Simulation summary

Within r2SCAN meta-GGA, monoclinic Ir7NiGe4 (#12) (remark: doubtful: it includes the strain energy of another functional's geometry) is found to have a formation energy of -0.10 eV/atom.
Within DFT (PBEsol), orthorhombic TaPt2Ni (#59) is found to have a formation energy of -0.69 eV/atom.
tetragonal CuPS3 (#136) was studied in MACE-MPA-0 (machine-learned potential), where its formation energy equals -0.24 eV/atom.
hexagonal Pt2PbSi2 (#194) was studied in MACE-MPA-0 (machine-learned potential), where its formation energy equals -0.45 eV/atom.
monoclinic MnCoNiAu6 (#8) was studied in r2SCAN+rVV10 (remark: doubtful: it includes the strain energy of another functional's geometry), where its formation energy equals -0.02 eV/atom.
tetragonal In5PAs4 (#139) was studied in HSE06 hybrid DFT (remark: doubtful: it includes the strain energy of another functional's geometry), where its formation energy equals -0.07 eV/atom.
Within DFT (PBEsol), cubic LuLa3O (#221) is found to have a formation energy of -1.18 eV/atom.
triclinic C10H2F4O2S (#2) was studied in r2SCAN+D4 (remark: doubtful: it includes the strain energy of another functional's geometry), where its formation energy equals -0.48 eV/atom.
monoclinic CoRuNi16 (#12) was studied in MACE-MPA-0 (machine-learned potential), where its formation energy equals 0.02 eV/atom.
Within SevenNet-0 (machine-learned potential), orthorhombic TaRuNiPt (#47) is found to have a formation energy of -0.45 eV/atom.
In the lab, Li4UO5 (I4/m) shows a formation enthalpy of -2639.4 kJ/mol (298.15 K, solution calorimetry). Li4UO5 (I4/m) was studied in SOGGA11, where its formation energy equals -2.21 eV/atom.
NbCo (R-3m) was studied in RPA@PBEsol (remark: doubtful: it includes the strain energy of another functional's geometry), where its formation energy equals 0.29 eV/atom.